First-principles data

TiAl3-type TaPd3, Rh(Ta), 1 of 9 replaced by PBEsol => substitution energy 1.99 eV
Ta3PbS6 (P63/mcm) by rev-vdW-DF2 => density of states within about 0.4 eV of the Fermi level 0.317 states/eV per atom
cesium trifluorostannate (Pnma, #62) by LDA (remark: doubtful: it includes the strain energy of another functional's geometry) => energy of formation -2.63 eV/atom
ordered Ga0.125Al0.875As0.5Sb0.5 (R3m, #160), neutral Ga(Al) (site 6 of 7), pure-element reservoirs, 48-atom supercell by r2SCAN => defect formation energy 0.07 eV
Ba3Si2GeO9 (R-3m, #166) by LDA => mean electron mass 0.39 m_e
Eu2ZnCu3Ga4 (Cm, #8) by PBEsol => volume 17.7 Å³/atom
Mg5Rh2Pt (Pbam, #55), Co(Pt), 1 of 4 replaced by optPBE-vdW => density of states within about 0.4 eV of the Fermi level 0.438 states/eV per atom
Cs2RbNbOF5 (I4mm, #107), (100) surface plane, 13.3 Å thick film by HISS (remark: doubtful: it includes the strain energy of another functional's geometry) => surface energy 0.24 J/m2